Simulation summary

LDA (VWN) gives Co2AuSn in P4/mmm (-2% biaxial strain in the (100) plane) a total magnetic moment per atom of 0.3 μB per atom.
EAM (force field) gives tetragonal Cu₃Ag₅ in I4mm a c44 of 53.91 GPa, a Poisson's ratio (Hill) of 0.369, a polycrystalline longitudinal sound velocity of 4.037 km s⁻¹, a transverse acoustic velocity vT in polycrystalline form of 1.841 km s⁻¹ and a ΘD (elastic) of 248.0 K.
GW (G0W0 from PBEsol) predicts that monoclinic Ca₂GeF₈ in C2/m has a computed bandgap energy of 9.8 eV.
rVV10 predicts that C8H18N2Te4 in C2/m has a direction-averaged hole mass mh (harmonic mean) of 0.738 m₀.